DFT results

We ran HSE06 on a CaClNSr(11-20) slab (#160) (7.5 Å film) and found that its surface energy is 0.81 J/m2.